Relaxed structures from a DFT study of the reaction N-H* + N-ZnEt* → (N)2Zn* + C2H6 (later ligand exchange; following N-H* + ZnEt2 → N-ZnEt* + C2H6; the grafted Zn is bonded to one N and one NH2 of the surface) on β-Si3N4(0001) with 6.0 NH2 and 6.0 NH per nm²

They can include metastable forms, forms that only their symmetry keeps from distorting, and reference structures, such as a clean host or a free molecule. Many lattices were held, and may come from another functional. Learned potentials proposed many of the starting structures, and made any amorphous part.

A slab (2 C, 49 H, 69 N, 45 Si and 1 Zn atoms), relaxed in r2SCAN+rVV10 with the first 60 atoms held:
166
Lattice="13.1581 0 0 -6.5791 11.3953 0 0 0 25" pbc="T T F"
H 10.907 0.976 6
H 6.859 1.361 6
H 1.971 1.461 6
H 4.328 4.775 6
H 0.28 5.159 6
H 8.55 5.26 6
H -2.251 8.573 6
H 6.859 8.958 6
H 1.971 9.058 6
H 4.546 1.866 6.36
H -0.657 2.727 6.36
H 9.269 3.005 6.359
H -2.033 5.664 6.36
H 5.922 6.525 6.36
H 2.689 6.803 6.359
H 4.546 9.463 6.36
H -0.657 10.323 6.36
H -3.89 10.602 6.359
N 8.772 0 7.197
Si 10.487 0.212 7.197
Si 7.731 1.379 7.197
Si 1.52 2.207 7.197
N -0.203 2.392 7.197
N 4.609 2.426 7.197
N 8.752 2.779 7.197
N 2.193 3.798 7.197
Si 3.908 4.011 7.197
Si 1.152 5.177 7.197
Si 8.099 6.006 7.197
N -1.97 6.225 7.197
N 6.376 6.191 7.197
N 2.173 6.577 7.197
N -4.386 7.597 7.197
Si -2.672 7.809 7.197
Si 7.731 8.975 7.197
Si 1.52 9.804 7.197
N -0.203 9.989 7.197
N 4.609 10.023 7.197
N -4.406 10.375 7.197
N 4.386 0 8.649
N 10.985 1.02 8.649
N 1.97 1.372 8.649
N 6.783 1.406 8.649
Si 5.059 1.591 8.649
Si -1.152 2.42 8.649
Si 9.251 3.586 8.649
N -2.193 3.799 8.649
N 4.406 4.818 8.649
N 0.203 5.205 8.649
N 8.549 5.171 8.649
Si -1.52 5.389 8.649
Si 5.427 6.218 8.649
Si 2.672 7.384 8.649
N 4.386 7.597 8.649
N -2.173 8.617 8.649
N 1.97 8.969 8.649
N 6.782 9.003 8.649
Si 5.059 9.188 8.649
Si -1.152 10.017 8.649
Si -3.908 11.183 8.649
N 8.77 -0.001 10.131
Si 10.492 0.196 10.1
Si 7.739 1.388 10.093
Si 1.506 2.207 10.1
N -0.217 2.386 10.091
N 4.615 2.411 10.094
N 8.76 2.789 10.088
N 2.194 3.797 10.128
Si 3.913 3.998 10.1
Si 1.163 5.19 10.099
Si 8.085 6.008 10.1
N -1.96 6.213 10.09
N 6.36 6.191 10.094
N 2.181 6.593 10.095
N -4.384 7.597 10.131
Si -2.66 7.802 10.106
Si 7.739 8.985 10.101
Si 1.498 9.802 10.107
N -0.226 9.991 10.106
N 4.618 10.008 10.094
N -4.397 10.388 10.096
N 6.794 1.432 11.549
Si -1.163 2.398 11.548
Si 9.255 3.604 11.541
Si -1.498 5.372 11.539
N 10.994 0.992 11.555
N 1.949 1.374 11.555
Si 5.07 1.586 11.553
N -2.188 3.79 11.622
N 4.414 4.796 11.555
N 0.22 5.215 11.551
N 8.527 5.168 11.551
Si 5.413 6.207 11.554
Si 2.66 7.41 11.558
N 4.383 7.594 11.646
N -2.168 8.594 11.569
N 1.95 8.981 11.563
N 6.794 9.015 11.554
Si 5.073 9.18 11.555
Si -1.14 9.998 11.605
Si -3.913 11.196 11.557
N 4.384 0 11.667
N -0.165 2.422 12.933
N 4.558 2.446 12.945
N 8.786 2.721 12.923
N -2.025 6.215 12.919
N 6.417 6.213 12.937
N 2.172 6.523 12.937
N 4.563 10.036 12.943
N -4.407 10.312 12.938
Si 10.479 0.212 13.016
Si 7.76 1.362 12.976
Si 1.527 2.212 13.012
Si 3.895 4.028 13.018
Si 1.144 5.162 13.015
Si 8.111 5.997 13.015
Si -2.686 7.781 13.008
Si 7.72 8.949 13.016
Si 1.479 9.808 13.03
N -0.189 10.047 12.998
N 2.193 3.797 13.178
N 8.766 7.587 13.174
N 2.193 11.389 13.181
H 4.07 1.823 13.595
H 9.556 2.653 13.59
H -0.501 3.109 13.611
H -2.438 5.582 13.604
H 2.928 6.481 13.622
H 6.086 6.9 13.616
H 4.104 9.403 13.601
H -3.675 10.306 13.646
N 10.917 1.123 14.421
N 2.086 1.374 14.409
N 6.765 1.417 14.414
H 6.105 2.192 14.425
N 4.338 4.925 14.426
N 0.14 5.082 14.419
N 8.675 5.162 14.419
N 6.721 8.877 14.423
N 2.095 8.978 14.424
H 11.899 1.337 14.539
H 8.387 4.2 14.535
H 5.316 5.151 14.55
N -2.204 8.567 14.467
H 6.031 9.608 14.541
Zn -1.024 10.973 14.479
H 1.766 0.427 14.552
H -0.546 5.813 14.551
H 1.795 8.023 14.568
H -1.217 8.522 14.687
H 10.513 0.775 15.281
H 7.323 1.431 15.262
H 2.086 1.902 15.271
H 3.917 4.598 15.286
H 0.629 4.869 15.279
H 8.596 5.683 15.282
H -2.762 8.342 15.281
H 7.209 8.677 15.286
H 2.066 9.508 15.285
H -3.082 10.952 15.946
H 4.332 1.986 16.115
C -2.035 11.208 16.149
C 4.628 1.189 16.807
H -1.686 10.439 16.855
H 5.647 1.424 17.134
H 3.987 1.279 17.695

A slab (2 C, 49 H, 69 N, 45 Si and 1 Zn atoms), relaxed in r2SCAN+rVV10 with the first 60 atoms held:
166
Lattice="13.1581 0 0 -6.5791 11.3953 0 0 0 25" pbc="T T F"
H 10.907 0.976 6
H 6.859 1.361 6
H 1.971 1.461 6
H 4.328 4.775 6
H 0.28 5.159 6
H 8.55 5.26 6
H -2.251 8.573 6
H 6.859 8.958 6
H 1.971 9.058 6
H 4.546 1.866 6.36
H -0.657 2.727 6.36
H 9.269 3.005 6.359
H -2.033 5.664 6.36
H 5.922 6.525 6.36
H 2.689 6.803 6.359
H 4.546 9.463 6.36
H -0.657 10.323 6.36
H -3.89 10.602 6.359
N 8.772 0 7.197
Si 10.487 0.212 7.197
Si 7.731 1.379 7.197
Si 1.52 2.207 7.197
N -0.203 2.392 7.197
N 4.609 2.426 7.197
N 8.752 2.779 7.197
N 2.193 3.798 7.197
Si 3.908 4.011 7.197
Si 1.152 5.177 7.197
Si 8.099 6.006 7.197
N -1.97 6.225 7.197
N 6.376 6.191 7.197
N 2.173 6.577 7.197
N -4.386 7.597 7.197
Si -2.672 7.809 7.197
Si 7.731 8.975 7.197
Si 1.52 9.804 7.197
N -0.203 9.989 7.197
N 4.609 10.023 7.197
N -4.406 10.375 7.197
N 4.386 0 8.649
N 10.985 1.02 8.649
N 1.97 1.372 8.649
N 6.783 1.406 8.649
Si 5.059 1.591 8.649
Si -1.152 2.42 8.649
Si 9.251 3.586 8.649
N -2.193 3.799 8.649
N 4.406 4.818 8.649
N 0.203 5.205 8.649
N 8.549 5.171 8.649
Si -1.52 5.389 8.649
Si 5.427 6.218 8.649
Si 2.672 7.384 8.649
N 4.386 7.597 8.649
N -2.173 8.617 8.649
N 1.97 8.969 8.649
N 6.782 9.003 8.649
Si 5.059 9.188 8.649
Si -1.152 10.017 8.649
Si -3.908 11.183 8.649
N 8.77 -0.001 10.131
Si 10.492 0.195 10.1
Si 7.74 1.389 10.092
Si 1.507 2.208 10.098
N -0.217 2.385 10.09
N 4.615 2.411 10.094
N 8.759 2.79 10.089
N 2.195 3.797 10.127
Si 3.914 3.999 10.1
Si 1.164 5.19 10.098
Si 8.086 6.009 10.1
N -1.958 6.215 10.088
N 6.36 6.191 10.094
N 2.183 6.593 10.095
N -4.383 7.597 10.128
Si -2.66 7.803 10.112
Si 7.74 8.984 10.1
Si 1.497 9.801 10.107
N -0.228 9.99 10.107
N 4.618 10.007 10.094
N -4.397 10.389 10.096
N 6.793 1.433 11.55
Si -1.166 2.399 11.545
Si 9.254 3.608 11.541
N 0.222 5.209 11.548
Si -1.496 5.37 11.532
N 10.994 0.991 11.556
N 1.952 1.379 11.554
Si 5.07 1.586 11.552
N 10.97 3.788 11.617
N 4.415 4.796 11.556
N 8.527 5.17 11.55
Si 5.417 6.205 11.555
Si 2.663 7.409 11.558
N 4.386 7.594 11.648
N -2.171 8.591 11.582
N 1.952 8.981 11.562
N 6.796 9.015 11.554
Si 5.075 9.18 11.556
Si -1.144 9.991 11.606
Si -3.913 11.199 11.554
N 4.384 -0.001 11.672
N -0.169 2.426 12.931
N 4.555 2.445 12.947
N 8.782 2.725 12.924
N -2.012 6.212 12.907
N 6.422 6.207 12.937
N 2.172 6.524 12.935
N 4.566 10.037 12.944
N -4.416 10.32 12.936
Si 10.482 0.213 13.018
Si 7.766 1.363 12.97
Si 1.522 2.218 13.008
Si 3.894 4.03 13.019
Si 1.141 5.165 13.016
Si 8.118 5.999 13.019
Si -2.678 7.768 13.037
Si 7.723 8.946 13.017
Si 1.483 9.807 13.029
N -0.185 10.05 12.996
N 2.192 3.799 13.179
N 8.768 7.59 13.164
N 2.195 11.39 13.184
H 4.059 1.822 13.591
H 9.549 2.668 13.596
H -0.504 3.116 13.605
H -2.382 5.583 13.618
H 2.924 6.487 13.624
H 6.088 6.889 13.619
H 4.113 9.403 13.605
H -3.721 10.392 13.672
N 10.918 1.124 14.422
N 2.066 1.377 14.413
N 6.763 1.421 14.415
H 6.106 2.201 14.407
N 4.34 4.924 14.426
N 0.141 5.09 14.423
N 8.689 5.178 14.42
N 6.731 8.877 14.426
N 2.096 8.977 14.425
Zn -0.995 11.027 14.449
H 11.899 1.348 14.535
H 1.691 0.451 14.567
H 8.398 4.229 14.598
H 5.317 5.151 14.552
H -0.527 5.835 14.576
H 1.785 8.026 14.573
N -2.168 8.34 14.568
H 6.043 9.604 14.566
H -1.193 8.578 14.681
H -2.75 8.904 15.165
H 10.522 0.77 15.284
H 7.328 1.46 15.258
H 2.055 1.92 15.266
H 3.913 4.608 15.287
H 0.634 4.858 15.275
H 8.766 5.731 15.262
H 7.201 8.62 15.283
H 2.069 9.51 15.284
H -3.136 10.922 15.851
H 4.295 1.932 16.119
C -2.087 11.151 16.08
C 4.566 1.108 16.79
H -1.761 10.358 16.768
H 5.578 1.321 17.152
H 3.901 1.168 17.662

A slab (2 C, 49 H, 69 N, 45 Si and 1 Zn atoms), relaxed in r2SCAN+rVV10 with the first 60 atoms held:
166
Lattice="13.1581 0 0 -6.5791 11.3953 0 0 0 25" pbc="T T F"
H 10.907 0.976 6
H 6.859 1.361 6
H 1.971 1.461 6
H 4.328 4.775 6
H 0.28 5.159 6
H 8.55 5.26 6
H -2.251 8.573 6
H 6.859 8.958 6
H 1.971 9.058 6
H 4.546 1.866 6.36
H -0.657 2.727 6.36
H 9.269 3.005 6.359
H -2.033 5.664 6.36
H 5.922 6.525 6.36
H 2.689 6.803 6.359
H 4.546 9.463 6.36
H -0.657 10.323 6.36
H -3.89 10.602 6.359
N 8.772 0 7.197
Si 10.487 0.212 7.197
Si 7.731 1.379 7.197
Si 1.52 2.207 7.197
N -0.203 2.392 7.197
N 4.609 2.426 7.197
N 8.752 2.779 7.197
N 2.193 3.798 7.197
Si 3.908 4.011 7.197
Si 1.152 5.177 7.197
Si 8.099 6.006 7.197
N -1.97 6.225 7.197
N 6.376 6.191 7.197
N 2.173 6.577 7.197
N -4.386 7.597 7.197
Si -2.672 7.809 7.197
Si 7.731 8.975 7.197
Si 1.52 9.804 7.197
N -0.203 9.989 7.197
N 4.609 10.023 7.197
N -4.406 10.375 7.197
N 4.386 0 8.649
N 10.985 1.02 8.649
N 1.97 1.372 8.649
N 6.783 1.406 8.649
Si 5.059 1.591 8.649
Si -1.152 2.42 8.649
Si 9.251 3.586 8.649
N -2.193 3.799 8.649
N 4.406 4.818 8.649
N 0.203 5.205 8.649
N 8.549 5.171 8.649
Si -1.52 5.389 8.649
Si 5.427 6.218 8.649
Si 2.672 7.384 8.649
N 4.386 7.597 8.649
N -2.173 8.617 8.649
N 1.97 8.969 8.649
N 6.782 9.003 8.649
Si 5.059 9.188 8.649
Si -1.152 10.017 8.649
Si -3.908 11.183 8.649
Si 10.499 0.195 10.108
Si 7.743 1.391 10.1
Si 1.502 2.21 10.099
N -0.221 2.39 10.096
N 4.622 2.418 10.091
N 8.762 2.793 10.094
N 2.193 3.799 10.128
Si 3.915 3.999 10.1
Si 1.159 5.188 10.1
Si 8.086 6.007 10.101
N -1.962 6.211 10.094
N 6.36 6.192 10.096
N 2.183 6.589 10.094
N -4.386 7.598 10.131
Si -2.665 7.796 10.1
Si 7.734 8.988 10.105
Si 1.507 9.806 10.094
N -0.217 9.99 10.089
N 4.618 10.002 10.104
N -4.4 10.39 10.09
N 2.194 11.394 10.131
Si 5.085 1.593 11.549
Si -1.169 10.012 11.541
Si -3.902 11.211 11.538
N 4.392 0.01 11.622
N 10.984 0.995 11.564
N 1.953 1.382 11.551
N 6.803 1.428 11.556
Si -1.168 2.396 11.559
Si 9.251 3.6 11.556
N -2.19 3.796 11.646
N 4.413 4.799 11.555
N 0.217 5.222 11.554
N 8.533 5.174 11.555
Si -1.504 5.382 11.553
Si 5.418 6.206 11.558
Si 2.669 7.396 11.553
N -2.16 8.599 11.552
N 1.941 8.966 11.551
N 6.801 9.017 11.567
Si 5.072 9.207 11.6
N 4.387 7.594 11.67
N -0.157 2.417 12.938
N 4.563 2.446 12.932
N 8.766 2.73 12.943
N -2.011 6.249 12.936
N 6.431 6.22 12.938
N 2.178 6.523 12.944
N -0.171 10.047 12.924
N -4.367 10.332 12.917
Si 10.505 0.17 13.032
Si 7.737 1.37 13.017
Si 1.536 2.208 13.016
Si 3.898 4.016 13.014
Si 1.141 5.158 13.017
Si 8.127 6.01 13.017
Si -2.671 7.823 13.016
Si 7.762 8.978 13.007
Si 1.518 9.835 12.98
N 4.554 10.004 12.992
N 8.778 0.001 13.183
N 2.192 3.799 13.178
N -4.375 7.597 13.175
H 4.138 1.811 13.611
H 9.543 2.651 13.603
H -0.498 3.094 13.622
H -2.441 5.618 13.615
H 2.957 6.415 13.6
H -3.611 10.288 13.601
H -0.497 10.749 13.591
H 6.067 6.847 13.652
N 10.919 1.113 14.429
N 6.725 1.298 14.42
N 2.107 1.374 14.417
N 4.337 4.921 14.41
N 0.143 5.092 14.424
N 8.688 5.18 14.424
H 1.629 7.994 14.444
N -2.231 8.73 14.419
Zn 4.185 8.767 14.431
N 1.974 8.95 14.418
H 1.821 0.412 14.539
H 6.048 2.042 14.531
H 8.398 4.219 14.543
H -0.542 5.825 14.55
H -1.255 8.968 14.536
N 6.843 9.014 14.467
H 11.897 1.335 14.564
H 5.312 5.129 14.569
H 6.392 9.895 14.68
H 10.49 0.802 15.292
H 7.227 1.13 15.282
H 2.041 1.897 15.281
H 3.861 4.683 15.269
H 0.632 4.883 15.284
H 8.615 5.704 15.286
H -2.647 8.407 15.282
H 7.323 8.652 15.282
H 1.716 9.438 15.27
H 5.266 7.099 16.06
C 4.418 7.791 16.119
H 3.531 7.172 16.31
H 5.53 9.372 17.154
C 4.63 8.76 17.289
H 3.793 9.46 17.401
H 4.739 8.249 18.255

A slab (2 C, 49 H, 69 N, 45 Si and 1 Zn atoms), relaxed in r2SCAN+rVV10 with the first 60 atoms held:
166
Lattice="13.1581 0 0 -6.5791 11.3953 0 0 0 25" pbc="T T F"
H 10.907 0.976 6
H 6.859 1.361 6
H 1.971 1.461 6
H 4.328 4.775 6
H 0.28 5.159 6
H 8.55 5.26 6
H -2.251 8.573 6
H 6.859 8.958 6
H 1.971 9.058 6
H 4.546 1.866 6.36
H -0.657 2.727 6.36
H 9.268 3.005 6.359
H -2.033 5.664 6.36
H 5.922 6.525 6.36
H 2.69 6.803 6.359
H 4.546 9.463 6.36
H -0.657 10.323 6.36
H -3.89 10.602 6.359
N 8.772 0 7.197
Si 10.487 0.212 7.197
Si 7.731 1.378 7.197
Si 1.52 2.207 7.197
N -0.203 2.392 7.197
N 4.609 2.426 7.197
N 8.752 2.779 7.197
N 2.193 3.798 7.197
Si 3.908 4.011 7.197
Si 1.152 5.177 7.197
Si 8.099 6.006 7.197
N -1.97 6.225 7.197
N 6.376 6.19 7.197
N 2.173 6.577 7.197
N -4.386 7.597 7.197
Si -2.672 7.809 7.197
Si 7.731 8.975 7.197
Si 1.52 9.804 7.197
N -0.203 9.989 7.197
N 4.609 10.023 7.197
N -4.406 10.375 7.197
N 4.386 0 8.649
N 10.985 1.02 8.649
N 1.97 1.372 8.649
N 6.782 1.406 8.649
Si 5.059 1.591 8.649
Si -1.152 2.42 8.649
Si 9.251 3.586 8.649
N -2.193 3.798 8.649
N 4.406 4.818 8.649
N 0.203 5.205 8.649
N 8.549 5.171 8.649
Si -1.52 5.39 8.649
Si 5.427 6.218 8.649
Si 2.672 7.384 8.649
N 4.386 7.597 8.649
N -2.173 8.617 8.649
N 1.97 8.969 8.649
N 6.782 9.003 8.649
Si 5.059 9.188 8.649
Si -1.152 10.017 8.649
Si -3.908 11.183 8.649
N 8.77 -0.001 10.13
Si 10.492 0.196 10.1
Si 7.739 1.388 10.093
Si 1.506 2.207 10.1
N -0.217 2.386 10.091
N 4.614 2.411 10.094
N 8.76 2.789 10.089
N 2.194 3.797 10.129
Si 3.913 3.998 10.101
Si 1.163 5.19 10.099
Si 8.085 6.008 10.1
N -1.96 6.213 10.091
N 6.36 6.19 10.094
N 2.182 6.592 10.096
N -4.384 7.597 10.131
Si -2.661 7.802 10.106
Si 7.739 8.986 10.101
Si 1.498 9.802 10.107
N -0.226 9.991 10.106
N 4.617 10.008 10.094
N -4.397 10.388 10.096
N 6.794 1.432 11.549
Si -1.164 2.398 11.549
Si 9.255 3.604 11.541
Si -1.498 5.372 11.539
N 10.994 0.992 11.556
N 1.95 1.375 11.555
Si 5.07 1.586 11.553
N -2.188 3.789 11.623
N 4.413 4.796 11.556
N 0.22 5.214 11.551
N 8.527 5.169 11.551
Si 5.413 6.206 11.554
Si 2.66 7.41 11.559
N 4.383 7.594 11.647
N -2.168 8.594 11.57
N 1.951 8.981 11.563
N 6.793 9.015 11.554
Si 5.072 9.18 11.556
Si -1.14 9.998 11.605
Si -3.912 11.196 11.557
N 4.383 0 11.667
N -0.165 2.422 12.933
N 4.557 2.446 12.945
N 8.786 2.721 12.923
N -2.024 6.215 12.919
N 6.417 6.212 12.937
N 2.172 6.524 12.937
N 4.562 10.036 12.943
N -4.406 10.312 12.938
Si 10.478 0.212 13.017
Si 7.76 1.363 12.976
Si 1.527 2.213 13.013
Si 3.895 4.028 13.018
Si 1.144 5.162 13.016
Si 8.111 5.997 13.015
Si -2.686 7.781 13.009
Si 7.72 8.949 13.016
Si 1.478 9.808 13.03
N -0.189 10.046 12.998
N 2.192 3.797 13.178
N 8.766 7.586 13.173
N 2.193 11.389 13.181
H 4.07 1.824 13.595
H 9.556 2.654 13.59
H -0.501 3.108 13.611
H -2.437 5.582 13.605
H 2.927 6.483 13.623
H 6.085 6.899 13.616
H 4.106 9.403 13.603
H -3.673 10.304 13.645
N 10.917 1.123 14.422
N 2.086 1.374 14.409
N 6.763 1.417 14.413
H 6.103 2.192 14.421
N 4.338 4.923 14.427
N 0.14 5.083 14.42
N 8.677 5.164 14.419
N 6.722 8.878 14.423
N 2.093 8.979 14.427
H 1.767 0.425 14.549
H 11.9 1.334 14.54
H 8.388 4.203 14.539
N -2.207 8.564 14.468
H 6.034 9.609 14.544
Zn -1.019 10.973 14.48
H 5.316 5.148 14.552
H -0.545 5.814 14.552
H 1.792 8.025 14.571
H -1.221 8.525 14.693
H 10.512 0.774 15.281
H 7.32 1.433 15.262
H 2.081 1.9 15.273
H 3.916 4.597 15.286
H 0.629 4.869 15.279
H 8.602 5.688 15.281
H -2.768 8.344 15.28
H 7.21 8.674 15.286
H 2.051 9.512 15.287
H -3.072 10.951 15.952
H 4.349 1.972 16.151
C -2.023 11.194 16.155
C 4.655 1.166 16.828
H -1.678 10.413 16.85
H 5.681 1.394 17.139
H 4.032 1.247 17.729

A slab (2 C, 49 H, 69 N, 45 Si and 1 Zn atoms), relaxed in r2SCAN+rVV10 with the first 60 atoms held:
166
Lattice="13.1581 0 0 -6.5791 11.3953 0 0 0 25" pbc="T T F"
H 10.907 0.976 6
H 6.859 1.361 6
H 1.971 1.461 6
H 4.328 4.775 6
H 0.28 5.159 6
H 8.55 5.26 6
H -2.251 8.573 6
H 6.859 8.958 6
H 1.971 9.058 6
H 4.546 1.866 6.36
H -0.657 2.727 6.36
H 9.268 3.005 6.359
H -2.033 5.664 6.36
H 5.922 6.525 6.36
H 2.69 6.803 6.359
H 4.546 9.463 6.36
H -0.657 10.323 6.36
H -3.89 10.602 6.359
N 8.772 0 7.197
Si 10.487 0.212 7.197
Si 7.731 1.378 7.197
Si 1.52 2.207 7.197
N -0.203 2.392 7.197
N 4.609 2.426 7.197
N 8.752 2.779 7.197
N 2.193 3.798 7.197
Si 3.908 4.011 7.197
Si 1.152 5.177 7.197
Si 8.099 6.006 7.197
N -1.97 6.225 7.197
N 6.376 6.19 7.197
N 2.173 6.577 7.197
N -4.386 7.597 7.197
Si -2.672 7.809 7.197
Si 7.731 8.975 7.197
Si 1.52 9.804 7.197
N -0.203 9.989 7.197
N 4.609 10.023 7.197
N -4.406 10.375 7.197
N 4.386 0 8.649
N 10.985 1.02 8.649
N 1.97 1.372 8.649
N 6.782 1.406 8.649
Si 5.059 1.591 8.649
Si -1.152 2.42 8.649
Si 9.251 3.586 8.649
N -2.193 3.798 8.649
N 4.406 4.818 8.649
N 0.203 5.205 8.649
N 8.549 5.171 8.649
Si -1.52 5.39 8.649
Si 5.427 6.218 8.649
Si 2.672 7.384 8.649
N 4.386 7.597 8.649
N -2.173 8.617 8.649
N 1.97 8.969 8.649
N 6.782 9.003 8.649
Si 5.059 9.188 8.649
Si -1.152 10.017 8.649
Si -3.908 11.183 8.649
N 8.77 0 10.13
Si 10.491 0.198 10.1
Si 7.738 1.388 10.094
Si 1.506 2.206 10.1
N -0.218 2.389 10.094
N 4.614 2.412 10.093
N 8.76 2.79 10.092
N 2.192 3.797 10.131
Si 3.912 3.998 10.1
Si 1.16 5.189 10.1
Si 8.086 6.007 10.1
N -1.961 6.213 10.093
N 6.361 6.189 10.094
N 2.183 6.589 10.094
N -4.384 7.597 10.13
Si -2.66 7.804 10.106
Si 7.738 8.985 10.1
Si 1.498 9.802 10.104
N -0.225 9.991 10.108
N 4.618 10.01 10.093
N -4.399 10.387 10.094
N 6.79 1.428 11.547
Si 5.065 1.581 11.55
Si 9.252 3.601 11.548
Si -1.501 5.379 11.546
N 10.993 0.997 11.556
N 1.951 1.373 11.554
Si -1.162 2.402 11.553
N -2.189 3.793 11.637
N 4.412 4.798 11.554
N 0.217 5.215 11.553
N 8.528 5.168 11.553
Si 5.414 6.205 11.553
Si 2.667 7.405 11.554
N 4.387 7.593 11.647
N -2.174 8.602 11.567
N 1.971 8.98 11.551
N 6.791 9.016 11.552
Si 5.071 9.181 11.554
Si -1.138 10.003 11.613
Si -3.91 11.193 11.554
N -2.196 11.393 11.658
N -0.161 2.419 12.938
N 4.548 2.445 12.939
N 8.775 2.718 12.931
N -2.023 6.231 12.928
N 6.414 6.207 12.939
N 2.173 6.524 12.935
N 4.566 10.041 12.941
N -4.41 10.313 12.937
Si 10.479 0.215 13.016
Si 7.75 1.355 12.976
Si 1.532 2.209 13.012
Si 3.893 4.029 13.015
Si 1.144 5.164 13.016
Si 8.108 5.998 13.014
Si -2.698 7.795 13.003
Si 7.714 8.953 13.014
Si 1.499 9.797 13.015
N -0.168 10.024 12.993
N 2.191 3.797 13.179
N 8.756 7.588 13.165
N 2.194 11.388 13.178
H 4.054 1.82 13.582
H 9.549 2.644 13.594
H -0.492 3.111 13.612
H -2.446 5.597 13.608
H 2.926 6.486 13.623
H 6.082 6.898 13.614
H 4.114 9.407 13.604
H -3.664 10.287 13.63
H 6.008 2.136 14.316
N 10.916 1.126 14.422
N 2.11 1.371 14.411
N 6.72 1.408 14.399
N 4.34 4.922 14.423
N 0.138 5.085 14.419
N 8.681 5.171 14.418
N 6.717 8.877 14.422
N 2.114 8.981 14.421
H 11.897 1.346 14.535
H 8.399 4.208 14.542
H 5.318 5.147 14.544
H -0.549 5.817 14.542
N -2.254 8.618 14.461
H 1.787 0.423 14.551
H 1.798 8.035 14.583
H 6.034 9.61 14.555
H -1.277 8.536 14.715
Zn -0.714 10.817 14.67
H 10.52 0.771 15.283
H 7.253 1.546 15.253
H 2.057 1.903 15.271
H 3.921 4.594 15.284
H 0.629 4.887 15.281
H 8.617 5.696 15.28
H -2.828 8.368 15.257
H 7.199 8.647 15.281
H 2.085 9.527 15.273
H -3.294 10.595 16.434
C -1.115 10.7 16.59
H 3.897 0.824 16.678
H -0.976 9.667 16.937
C -2.524 11.173 16.96
H -0.379 11.296 17.149
H -2.733 11.091 18.035

A slab (2 C, 49 H, 69 N, 45 Si and 1 Zn atoms), relaxed in r2SCAN+rVV10 with the first 60 atoms held:
166
Lattice="13.1581 0 0 -6.5791 11.3953 0 0 0 25" pbc="T T F"
H 10.907 0.976 6
H 6.859 1.361 6
H 1.971 1.461 6
H 4.328 4.775 6
H 0.28 5.159 6
H 8.55 5.26 6
H -2.251 8.573 6
H 6.859 8.958 6
H 1.971 9.058 6
H 4.546 1.866 6.36
H -0.657 2.727 6.36
H 9.268 3.005 6.359
H -2.033 5.664 6.36
H 5.922 6.525 6.36
H 2.69 6.803 6.359
H 4.546 9.463 6.36
H -0.657 10.323 6.36
H -3.89 10.602 6.359
N 8.772 0 7.197
Si 10.487 0.212 7.197
Si 7.731 1.378 7.197
Si 1.52 2.207 7.197
N -0.203 2.392 7.197
N 4.609 2.426 7.197
N 8.752 2.779 7.197
N 2.193 3.798 7.197
Si 3.908 4.011 7.197
Si 1.152 5.177 7.197
Si 8.099 6.006 7.197
N -1.97 6.225 7.197
N 6.376 6.19 7.197
N 2.173 6.577 7.197
N -4.386 7.597 7.197
Si -2.672 7.809 7.197
Si 7.731 8.975 7.197
Si 1.52 9.804 7.197
N -0.203 9.989 7.197
N 4.609 10.023 7.197
N -4.406 10.375 7.197
N 4.386 0 8.649
N 10.985 1.02 8.649
N 1.97 1.372 8.649
N 6.782 1.406 8.649
Si 5.059 1.591 8.649
Si -1.152 2.42 8.649
Si 9.251 3.586 8.649
N -2.193 3.798 8.649
N 4.406 4.818 8.649
N 0.203 5.205 8.649
N 8.549 5.171 8.649
Si -1.52 5.39 8.649
Si 5.427 6.218 8.649
Si 2.672 7.384 8.649
N 4.386 7.597 8.649
N -2.173 8.617 8.649
N 1.97 8.969 8.649
N 6.782 9.003 8.649
Si 5.059 9.188 8.649
Si -1.152 10.017 8.649
Si -3.908 11.183 8.649
N 8.779 0.008 10.134
Si 10.5 0.205 10.106
Si 7.739 1.389 10.095
Si 1.502 2.212 10.1
N -0.226 2.405 10.104
N 4.609 2.411 10.093
N 8.753 2.799 10.112
N 2.19 3.802 10.136
Si 3.912 4.004 10.103
Si 1.149 5.189 10.106
Si 8.093 6.003 10.106
N -1.964 6.212 10.106
N 6.369 6.178 10.091
N 2.189 6.576 10.087
N 8.772 7.594 10.13
Si -2.666 7.803 10.111
Si 7.739 8.982 10.1
Si 1.526 9.805 10.093
N -0.198 9.992 10.059
N 4.63 10.018 10.094
N -4.402 10.39 10.092
N 1.964 1.383 11.55
N 6.772 1.392 11.538
Si 5.055 1.579 11.547
Si 2.702 7.387 11.534
N -2.185 8.636 11.541
N 2.06 8.976 11.505
N 6.795 9.003 11.548
Si -1.112 9.989 11.524
N 10.985 1.022 11.561
Si -1.172 2.434 11.571
Si 9.213 3.591 11.6
N 4.43 4.797 11.557
N 0.202 5.216 11.563
N 8.539 5.181 11.572
Si -1.522 5.425 11.599
Si 5.445 6.2 11.561
N 4.415 7.583 11.646
Si 5.079 9.18 11.551
Si -3.918 11.192 11.553
N 10.939 3.817 11.717
N -2.189 11.38 11.681
N -0.066 9.956 12.811
N -0.154 2.427 12.949
N 4.561 2.444 12.948
N 6.452 6.221 12.946
N 2.188 6.521 12.914
N 4.59 10.054 12.938
N -4.467 10.36 12.937
Si 10.493 0.225 13.019
Si 7.689 1.251 12.983
Si 1.541 2.215 13.008
N 8.651 2.685 12.987
Si 3.904 4.034 13.017
Si 1.152 5.17 13.014
Si 8.154 6.045 13.028
N -1.982 6.353 12.983
Si 7.709 8.965 13.017
Si 1.567 9.756 12.97
Si -2.645 7.954 13.075
N 2.201 3.801 13.177
N -4.36 7.636 13.198
N 2.215 11.362 13.192
H 4.026 1.828 13.567
H -0.476 3.123 13.624
H 2.932 6.499 13.613
H 6.099 6.904 13.618
H 4.155 9.419 13.611
H -3.697 10.269 13.606
H 9.424 2.619 13.655
H -2.402 5.726 13.672
Zn -1.104 10.538 14.274
N 6.536 1.037 14.404
N 10.912 1.139 14.428
N 2.126 1.38 14.416
H 5.879 1.824 14.408
N 4.352 4.932 14.421
N 0.165 5.107 14.431
N 8.73 5.206 14.426
N 2.149 8.943 14.389
N 6.71 8.875 14.426
N -2.253 9.011 14.414
H 1.788 0.432 14.535
H 11.888 1.378 14.543
H 5.331 5.152 14.546
H 8.404 4.263 14.581
H -0.483 5.873 14.57
H 1.786 8.015 14.561
H 6.039 9.614 14.583
H -2.92 8.89 15.17
H 2.104 9.508 15.227
H 10.519 0.774 15.286
H 7.081 1.077 15.265
H 2.022 1.916 15.269
H 3.92 4.626 15.282
H 0.669 4.89 15.282
H 8.747 5.748 15.279
H 7.194 8.614 15.274
H -0.163 9.075 16.269
H 0.579 10.59 16.815
C 0.038 9.696 17.148
H -1.928 10.627 17.215
H 0.717 9.135 17.797
C -1.253 10.061 17.867
H -1.789 9.162 18.181
H -1.065 10.667 18.757
